Calculated properties

- monoclinic ZrO$_{2}$, zirconium-site chromium (Cr$_\text{Zr}$), charge 0, spin 1, about C1 symmetry, nucleus: Zr with 7 O at 2.06 to 2.28 Å, 3.27 Å from the atom with the most spin: r²SCAN on HSE06 geometries (remark: hardly checked against measurements for such a metal; the isotropic part is numerically unsure by about 3 MHz; the isotropic part lacks core polarization; in a test radical the isotropic part was over 25% off the all-electron value) isotropic hyperfine parameter a for zirconium-91 -4.89 MHz
- Si-Si bond cleavage in Si(OH)$_{3}$-SiF$_{3}$ (a cluster model of silicon) by F⁻ in aqueous solution, 3 additional explicit water molecules, 1 M etchant, associative mechanism: r²SCAN-D4/SMD//B3LYP-D4 (remark: this method missed its lab check) reactant-complex free energy at 25 °C, referenced to the free reactants -5.3 kJ mol⁻¹, ΔG$_{TS1}$ relative to the sum of the isolated reactants (Si–F bond making, T = 25 °C) 20.1 kJ mol⁻¹, G(first intermediate, adduct) − G(separated reactants) at 25 °C -9.8 kJ mol⁻¹, ΔG‡ of TS2 (Si–Si scission, 25 °C) measured from the separated reactants 11.9 kJ mol⁻¹, relative Gibbs energy ΔG of INT2 (bond cleaved, incoming group bound to the central atom, 25 °C, separated reactants as zero) -19.9 kJ mol⁻¹, third transition-state free energy at 25 °C for silicon–oxygen bond formation with hydrogen transfer, referenced to infinitely separated reactants -27.2 kJ mol⁻¹
- InAlP$_{2}$ in P$\bar{4}$m2, aluminum-site erbium (Er$_\text{Al}$): HSE06 hybrid DFT stable dopant charge state q (the only one) 0.00 e
- gaseous CoCp(CO)(CNMe)⁻, doublet, anion of: carbonyl(cyclopentadienyl)(methyl isocyanide)cobalt: ωB97X-D3(BJ) net atomic charge of cobalt in the Hirshfeld scheme 0.00 e, q$_{Hirshfeld}$(Cp) -0.46 e, Hirshfeld fragment charge of CO -0.21 e, Hirshfeld charge of the CNMe ligand -0.33 e, Hirshfeld spin density on Co 1.49, Hirshfeld spin population on the Cp ligand 0.14
- alpha-quartz GeO$_{2}$, chlorine interstitial defect (Cl$_\text{i}$), most stable configuration on the diffusion path: HSE06 hybrid DFT (remark: not checked against measurements) relaxation volume at charge +1, Fermi level at the top of the valence band 16.3 Å^3, relaxation volume of the defect with charge +1, electron chemical potential at the CBM 25.3 Å^3
- a-In-Ga-O (cation ratio In:Ga = 1:1), In atom (neighbours O at 2.05, 2.14, 2.20 and 2.42 Å; H at 1.74 Å; nearest metal Ga at 3.24 Å; 1.74 Å from the defect) at an O vacancy with one H 2.1 Å away (charge -1; as H on metal; the missing O was bonded to 2 In and 1 Ga; the metals nearest to the vacant site are Ga at 1.6 Å, In at 2.0 Å, In at 2.2 Å, In at 3.7 Å and Ga at 3.7 Å): HSE06 ΔSCF on r²SCAN geometries (remark: not checked against measurements; a learned potential made the glass; it may ionize in a larger cell; metals trap two of the electrons, and in HSE06 such forms are almost never as stable as charge +1; without the cell's charged background, about 0.2 eV higher per unit of positive charge) core-electron binding energy shift ΔCEBE of In 3d from the In mean in the defect-free film -0.14 eV
- amorphous Y2Si2O7, one Ar atom: rev-vdW-DF2 on r²SCAN+rVV10 geometries (remark: not checked against measurements; a learned potential made the glass) ΔE$_{sol}$ (free gas → lowest-energy site, negative if exothermic, median over 5 cells) 0.58 eV
- InP, indium on the phosphorus site (In$_\text{P}$), charge 0, spin 1, about C3v symmetry, nucleus: P with 4 In at 2.53 to 2.56 Å, 4.34 Å from the atom with the most spin, mean of 3 alike: HSE06 hybrid DFT (remark: the isotropic part lacks core polarization) isotropic ³¹P hyperfine coupling constant 11.4 MHz, dipolar ³¹P hyperfine coupling T (A∥ = A$_{iso}$ + 2T) 5.48 MHz
- monoclinic HfO$_{2}$, tungsten–strontium defect pair (W$_\text{Hf}$–Sr$_\text{Hf}$), charge +1, spin 1/2, about C1 symmetry, nucleus: W with 7 O at 1.80 to 2.24 Å, part of the defect, 3.87 Å from the atom with the most spin: HSE06 hybrid DFT (remark: transition-metal guests' couplings missed their lab check; this charge is never the stable one; the isotropic part lacks core polarization; in a test radical the isotropic part was over 25% off the all-electron value) dipolar hyperfine constant T(¹⁸³W) (A∥ = A$_{iso}$ + 2T) 0.04 MHz
- non-crystalline Al$_{2}$O$_{3}$ with F, in reconstructed form, recoil ejection of F from the surface, 1.11 nm² slab at 0 K, F launched along the outward normal from 1.58 Å below the top atom, 2 bonds to substrate Al: PBEsol on r²SCAN geometries (remark: not checked against measurements; a learned potential made the glass) vertical dissociation energy for removing a neutral fluorine atom at fixed geometry 7.79 eV
- pair of W(110) electrodes separated by amorphous Al$_{2}$O$_{3}$, W atom (bonded to 1 O at 2.12 Å and 10 W at 2.67 to 3.23 Å; in the electrode's outer plane) in a stack: r2SCAN meta-GGA (remark: one small model of the interface; the stack has a lower, rebuilt form) net atomic charge of W from Bader analysis of the ground state 0.28 e
- InGaZnO$_{4}$ in P2/m, lithium–gallium defect pair (Li$_\text{Zn}$–Ga$_\text{Zn}$), Ga and Zn ordered in rows, charge +1, spin 1/2, about C1 symmetry, nucleus: Zn with 4 O at 1.96 to 2.04 Å, 2.04 Å from the atom with the most spin: DD-PBE0 on HSE06 geometries C$_{Q}$(⁶⁷Zn) 14.1 MHz, Voronoi atomic spin population ρ -0.002 electrons
- ferroelectric orthorhombic (Pca2_1) Hf$_{0.5}$Zr$_{0.5}$O$_{2}$(111) sandwiched between short-circuited Pt(111) electrodes, 6 cation planes thick, ordered alloy, fcc Pt strained to fit the film, abrupt single-domain model, polarization counted from cubic fluorite, with Si in place of all the outermost cations at its top interface, polarized away from the top interface: RPBE on r²SCAN+rVV10 geometries (remark: the same calculation in HSE06 missed its lab check; an electrode reconstructed; rough, as the potential in the film isn't linear; the film became distorted at an interface) electron barrier height for polarization directed away from the interface 3.24 eV, electron SBH at the interface on the head side of the polarization vector 2.22 eV, hole injection barrier at the electrode from which the polarization points away 0.72 eV, depth of the valence-band maximum below the electrode Fermi level (P toward the interface) 1.74 eV
- MgO, magnesium-site lanthanum (La$_\text{Mg}$), charge state +1: PBEsol (partly with r²SCAN force constants) + T-matrix (remark: not checked against measurements; the defect's scattering is probably a little low; a charged defect's resonance can depend on the cell's size) lowest resonance frequency in phonon scattering from the phase shifts, including broad resonances 3.7 THz
- Si$_{2}$N$_{2}$O, knocked-on oxygen atom, sinoite structure, axes c < b < a, bonded to 2 Si, 200-atom cell at 0 K: r²SCAN molecular dynamics (remark: this method missed its lab check in oxides) mean E$_{d}$ for any lasting damage, 6 random directions 14.7 eV, minimum displacement threshold energy over 12 directions tested, for any lasting defect 10.4 eV, mean TDE for producing a Frenkel pair of any atom, not only the struck one, over 6 random directions 14.7 eV, lowest TDE for a Frenkel defect, not necessarily of the recoiling atom, of 12 directions sampled 10.4 eV
- clean silicon (001) 2×1 surface under an equibiaxial in-plane strain of +3.0%, reaction Bi (adatom) + Si (top layer) → Bi (top layer) + Si (adatom) (incorporation of an adatom), A = 2.51 nm² per surface cell: r²SCAN+rVV10 (remark: a bare dimer is flat rather than buckled in some state; on this stretched face a flat dimer may be lower) average Bi-surface bond length for an adsorbed Bi atom 2.67 angstrom, d$_{avg}$(Bi–host) for the bonds of top-layer Bi 2.73 angstrom
- zircon-type HfSiO$_{4}$, hafnium-site nickel (Ni$_\text{Hf}$), lowest-energy structure taken separately for each charge: DD-r²SCAN (remark: the supercell may bias an open shell's anisotropy; not checked against measurements) lowest principal elastic dipole moment at charge -1 and E$_{F}$ = E$_{v}$ (positive sign: defect expands the lattice) -8.8 eV, P$_{2}$ (principal elastic dipole components ordered P$_{1}$ ≤ P$_{2}$ ≤ P$_{3}$, positive = expansive), q = -1, E$_{F}$ = E$_{VBM}$ -5.8 eV, most positive principal value of the elastic dipole tensor for charge state -1, Fermi level pinned at the VBM (positive for an expansive defect) -0.4 eV
- cluster of 5 Mg atoms on a MoSe$_{2}$ monolayer, before reaction with the surface: DFT (PBEsol) (remark: the same calculation in r2SCAN+rVV10 missed its lab check) energy of the heaped or upright form relative to the flat-lying form 0.50 eV
- gaseous BH(tBu)2, name: bis(tert-butyl)borane: ωB97X-D3(BJ) ZPE 6.997 eV
- bare Cu$_{2}$O(111) surface, reaction Cu* + CF3COOH(g) → Cu(CF3COO)* + H* (on O) at a top Cu atom (originally bonded to 1 O), surface area of 1.24 nm² per cell: r²SCAN+rVV10 (remark: not checked against measurements) energy change on ligand uptake -1.68 eV
- 4H-SiC, magnesium–beryllium defect pair (Mg$_\text{Si}$–Be$_\text{Si}$), 4H polytype, charge -1, spin 1/2, on the hexagonal site of Si and the hexagonal site of Si, about C1 symmetry, nucleus: C with 3 Si at 1.83 to 1.85 Å and 1 Mg at 2.12 Å, 3.38 Å from the atom with the most spin: DD-PBE0 on HSE06 geometries (remark: may be spin-contaminated) A$_{iso}$(¹³C) 17.6 MHz, axial component b of the carbon-13 hyperfine tensor (A∥ = a + 2b) 13.7 MHz, Voronoi atomic spin population ρ 0.139 electrons
- (001) face of silicon (2×1 structure, rest of the surface covered with H), band of the antisymmetric Ge-H stretch of GeH3 bonded to Ge (2 modes per cell) at the reacting site after the step Ge2H6(g) → Ge2H5* + H* (at the two atoms of one dimer (bare Si and bare Si)), in-plane cell area of 2.4 nm²: DFT (PBEsol) (remark: not checked against measurements; the product may have lower forms; rough, from few k-points) in-plane IR intensity per cell (x + y) 190 km/mol
- N substituting for O near the a-Al$_{2}$O$_{3}$/a-InGaZnO$_{4}$ interface, 2.7 Å into the amorphous InGaZnO4 from interface 2, at a site bonded to 1 Ga + 2 In + 1 Zn, Fermi level at the VBM of amorphous InGaZnO4, against N2 molecules and O2 molecules: HISS (remark: one site in one model; the defect moves or rebonds away from this site; not converged with the cell's size; an unsure charge correction; not checked against measurements) formation energy of the defect with charge q = +5 -8.23 eV, formation energy of the defect with charge q = +4 -6.60 eV
- amorphous 1:2:1 indium-gallium-zinc oxide, O atom (bonded to 2 Ga and 2 Zn; 3.49 Å from the defect) at an O vacancy holding one H (charge +1; as H on metal; the missing O was bonded to 2 Ga and 1 Zn; nearest metals Ga at 1.6 Å, Zn at 2.6 Å, Ga at 2.7 Å, Ga at 2.9 Å and Ga at 3.1 Å): r2SCAN meta-GGA (remark: not checked against measurements; a learned potential made the glass; without the cell's charged background, about 0.2 eV higher per unit of positive charge; with the core hole its sign may differ) initial-state contribution to the O 1s binding energy shift from the average over O atoms in the defect-free film 1.00 eV, initial-state O 1s core-level binding energy shift relative to the same atom in the defect-free structure 0.20 eV
- the transition state of the gas-phase protolysis W(CH3)6 + HBr → W(CH3)5Br + CH4, singlet path: ωB97X-D3(BJ) magnitude of the imaginary vibrational frequency 178 cm-1, Σq_Hirshfeld (atoms of reactant 1) -0.05 e
- Ti$_{2}$AlC in P6$_{3}$/mmc, vacancy-mediated migration of sodium, Al-site substitutional–vacancy pair, vacancy also on the Al site: PBEsol on r²SCAN geometries (remark: the same calculation in r2SCAN missed its lab check; a structure wasn't relaxed in its final electronic state) E$_{a}$ for diffusion at constant c$_{v}$ 0.72 eV
- gas-phase protolysis Cu(dmap)2 + N2H4 → Cu(NH2NH)(dmap) + Hdmap, Hdmap: 1-dimethylamino-2-propanol, dmap: 1-dimethylamino-2-propoxide: PW6B95-D3(BJ)//ωB97X-D3(BJ) (remark: the same calculation in ωB97M-V missed its lab check on activation energies; the saddle lies below the separated products) 298 K activation enthalpy for the doublet channel measured from the separated-reactant asymptote 31.0 kJ mol⁻¹
- SiO$_{2}$/Si(001) stack (structure 3), O atom (bonded to 2 Si at 1.62 to 1.63 Å with an angle of 137°; 3.5 Å from the defect's centre; 3.0 Å into the amorphous SiO2 from the interface) at a Si dangling bond (backed by three Si, a centre of the Pb family) with added NH2 (charge 0; 0.1 Å into the amorphous SiO2 from the interface) in a stack: HSE06 hybrid DFT (remark: one small model of the interface) O IAO charge (ground state) -0.93 e
- CO on the GaN(0001) surface with three Cl atoms per four top-layer Ga, not dissociated, surface concentration 0.95E14 cm-2: HSE06-D3//r²SCAN+rVV10 (remark: not checked against measurements; distant slab atoms move, so it may depend on the cell's size; the slab has an unscreened polarization field) ΔE$_{ads}$ (negative means binding) -0.22 eV
- the reaction CH3OH* → CH2OH* + H* on Ir(211) precovered with 1.6 (EtCp) per nm², 1.82 nm² cell: harmonic transition-state theory on r²SCAN+rVV10//rev-vdW-DF2 (remark: the same calculation in rev-vdW-DF2 missed its lab check on clean surfaces' barriers; the barrier may be too high, as the path starts above the reactants' lowest state) log10 of the rate constant of the forward reaction in s⁻¹ at 200 °C 9.1, log10 of the rate constant of the forward reaction in s⁻¹ at 300 °C 9.7, log10 of the rate constant of the forward reaction in s⁻¹ at 400 °C 10.1, log10 of the reverse rate constant in s⁻¹ at 300 °C, per site at unit coverages 1.9
- the aqueous cleavage of the Si-N bond of Si(NH2)3-NH2 (a cluster model of silicon nitride) by H3PO4, no further explicit waters, etchant at 1 mol/L, an alternative to the lowest path found, associative path: DLPNO-CCSD(T)/CBS//B3LYP-D4 plus ωB97M-V/SMD solvation (remark: this method missed its lab check; ωB97M-V's Si-N barriers are far below those from measured etch rates) Gibbs free energy of activation ΔG‡ at 25 °C for the greatest climb from the reactants or any previously reached minimum 36.1 kJ mol⁻¹
- pristine Hf-O bond near the interface of amorphous HfO$_{2}$ on one-layer WS$_{2}$, 2.2 Å into the amorphous HfO2 from interface 1, total charge 0, reaction: Hf-O + HF → Hf-F + H-O: HSE06+D3(BJ) (remark: one path at one site in one model; the start was held apart, and is no minimum; not checked against measurements) ΔE$_{IS}$ vs. neutral site + HF(g) 0.26 eV